{"formula": "LaCuAlSi2", "sg": "I-4m2, #119", "xc": "GGA-PBEsol", "formation energy [eV/atom]": -0.53}